* Ta2SiC (space group R-3m), on the lattice of Ta2GaC: GGA-PBEsol basal-plane resistivity scaling figure of merit (ρ0λ) 7.814 10⁻¹⁶ Ω m², ρ0 × λ (∥ c) 7.090 10⁻¹⁶ Ω m²
* tetragonal Ti-Zr-Ni compound TiZrNi (space group I4mm): r²SCAN basal-plane resistivity scaling figure of merit (ρ0λ) 9.863 10⁻¹⁶ Ω m², ρ0 × λ (∥ c) 13.32 10⁻¹⁶ Ω m²
* rhombohedral calcium tantalum nitride CaTaN2 (space group R-3m): SG4 basal-plane resistivity scaling figure of merit (ρ0λ) 9.342 10⁻¹⁶ Ω m², ρ0 × λ (∥ c) 19.38 10⁻¹⁶ Ω m²
* body-centered cubic columbium, +1.5% strain applied along the [001] axis: r²SCAN basal-plane resistivity scaling figure of merit (ρ0λ) 3.955 10⁻¹⁶ Ω m², ρ0 × λ (∥ c) 4.029 10⁻¹⁶ Ω m², strain energy 2.309 meV per atom, uniaxial stress (+ tensile, − compressive) 2.350 GPa
* tetragonal Ti-Rh compound Ti2Rh (space group I4/mmm): GGA-PBEsol basal-plane resistivity scaling figure of merit (ρ0λ) 12.46 10⁻¹⁶ Ω m², ρ0 × λ (∥ c) 20.43 10⁻¹⁶ Ω m²
* tetragonal Mg-Ta-Ir compound MgTaIr2 (space group P4/mmm): r²SCAN basal-plane resistivity scaling figure of merit (ρ0λ) 10.28 10⁻¹⁶ Ω m², ρ0 × λ (∥ c) 6.991 10⁻¹⁶ Ω m²
* hexagonal calcium rhodium arsenide CaRhAs (space group P-6m2): r²SCAN basal-plane resistivity scaling figure of merit (ρ0λ) 7.827 10⁻¹⁶ Ω m², ρ0 × λ (∥ c) 25.50 10⁻¹⁶ Ω m²
* hexagonal CN2Zr3 (space group P-62m): GGA-PBEsol basal-plane resistivity scaling figure of merit (ρ0λ) 15.10 10⁻¹⁶ Ω m², ρ0 × λ (∥ c) 7.156 10⁻¹⁶ Ω m², VRH Poisson's ratio 0.318
* rhombohedral Sc-Ir-Ni compound Sc2IrNi3 (space group R-3m): GGA-PBEsol basal-plane resistivity scaling figure of merit (ρ0λ) 9.864 10⁻¹⁶ Ω m², ρ0 × λ (∥ c) 10.12 10⁻¹⁶ Ω m², VRH Poisson's ratio 0.320, aggregate compressional wave velocity VP 5.531 km s⁻¹, isotropic aggregate VS 2.844 km s⁻¹, Debye temperature from elastic constants 393.9 K
* trigonal hafnium tungsten carbide Hf2WC3 (space group P-3m1): GGA-PBEsol basal-plane resistivity scaling figure of merit (ρ0λ) 18.96 10⁻¹⁶ Ω m², ρ0 × λ (∥ c) 17.74 10⁻¹⁶ Ω m², VRH Poisson's ratio 0.211, aggregate compressional wave velocity VP 6.432 km s⁻¹, isotropic aggregate VS 3.893 km s⁻¹, Debye temperature from elastic constants 568.5 K
* tetragonal barium strontium aluminum oxide BaSr2AlO (space group P4/mmm): GGA-PBEsol basal-plane resistivity scaling figure of merit (ρ0λ) 19.09 10⁻¹⁶ Ω m², ρ0 × λ (∥ c) 26.97 10⁻¹⁶ Ω m², VRH Poisson's ratio 0.253, aggregate compressional wave velocity VP 4.153 km s⁻¹, isotropic aggregate VS 2.389 km s⁻¹, Debye temperature from elastic constants 259.8 K
* tetragonal W-Cu-In compound WCu2In (space group P4/mmm), fixed WIr2In cell: GGA-PBEsol basal-plane resistivity scaling figure of merit (ρ0λ) 12.05 10⁻¹⁶ Ω m², ρ0 × λ (∥ c) 12.07 10⁻¹⁶ Ω m²
* tetragonal Zr-Ir-Pt compound ZrIr2Pt (space group P4/mmm): r²SCAN basal-plane resistivity scaling figure of merit (ρ0λ) 10.30 10⁻¹⁶ Ω m², ρ0 × λ (∥ c) 12.88 10⁻¹⁶ Ω m²
* tetragonal Ta-Au-Mg compound Ta2AuMg (space group P4/mmm), fixed Ta2AuAl cell: GGA-PBEsol basal-plane resistivity scaling figure of merit (ρ0λ) 7.456 10⁻¹⁶ Ω m², ρ0 × λ (∥ c) 21.42 10⁻¹⁶ Ω m²
* rhombohedral dimolybdenum nitride (Mo2N) (space group R-3m): SOGGA basal-plane resistivity scaling figure of merit (ρ0λ) 8.612 10⁻¹⁶ Ω m², ρ0 × λ (∥ c) 12.23 10⁻¹⁶ Ω m²
* hexagonal Lu-Cd compound LuCd2 (space group P6/mmm): GGA-PBEsol basal-plane resistivity scaling figure of merit (ρ0λ) 12.84 10⁻¹⁶ Ω m², ρ0 × λ (∥ c) 7.220 10⁻¹⁶ Ω m²
* ZrNb2W (space group P4/mmm): r²SCAN basal-plane resistivity scaling figure of merit (ρ0λ) 5.323 10⁻¹⁶ Ω m², ρ0 × λ (∥ c) 9.989 10⁻¹⁶ Ω m²
* hexagonal Be-Zr compound Be2Zr (space group P6/mmm): GGA-PBEsol basal-plane resistivity scaling figure of merit (ρ0λ) 12.70 10⁻¹⁶ Ω m², ρ0 × λ (∥ c) 6.774 10⁻¹⁶ Ω m²
* tetragonal magnesium scandium titanium nitride MgScTi2N (space group P4/mmm): GGA-PBEsol basal-plane resistivity scaling figure of merit (ρ0λ) 14.87 10⁻¹⁶ Ω m², ρ0 × λ (∥ c) 13.57 10⁻¹⁶ Ω m², VRH Poisson's ratio 0.216, aggregate compressional wave velocity VP 8.056 km s⁻¹, isotropic aggregate VS 4.849 km s⁻¹, Debye temperature from elastic constants 642.1 K
* hexagonal Zr-Ag compound ZrAg5 (space group P-62m): GGA-PBEsol basal-plane resistivity scaling figure of merit (ρ0λ) 10.43 10⁻¹⁶ Ω m², ρ0 × λ (∥ c) 14.68 10⁻¹⁶ Ω m², VRH Poisson's ratio 0.354, aggregate compressional wave velocity VP 4.204 km s⁻¹, isotropic aggregate VS 2.001 km s⁻¹, Debye temperature from elastic constants 258.6 K
* tetragonal Au-Ag-Sn compound AuAg2Sn (space group I-4m2): r²SCAN basal-plane resistivity scaling figure of merit (ρ0λ) 14.16 10⁻¹⁶ Ω m², ρ0 × λ (∥ c) 17.63 10⁻¹⁶ Ω m²
* Y2TiNbGe2 (space group P-4m2): r²SCAN basal-plane resistivity scaling figure of merit (ρ0λ) 16.93 10⁻¹⁶ Ω m², ρ0 × λ (∥ c) 76.98 10⁻¹⁶ Ω m²
* TiZrSb (space group I4mm): r²SCAN basal-plane resistivity scaling figure of merit (ρ0λ) 19.20 10⁻¹⁶ Ω m², ρ0 × λ (∥ c) 9.656 10⁻¹⁶ Ω m²
* Y2InN (space group R-3m): r²SCAN basal-plane resistivity scaling figure of merit (ρ0λ) 12.84 10⁻¹⁶ Ω m², ρ0 × λ (∥ c) 27.33 10⁻¹⁶ Ω m²